Simulation summary

triclinic Ga₂Ge₄O₁₁ [P1̄]; r²SCAN+rVV10 (remark: doubtful: it includes the strain energy of another functional's geometry); formation energy -1.84 eV/atom
monoclinic V₂TiLiO₆ [Cm]; GGA-PBEsol; formation energy -2.57 eV/atom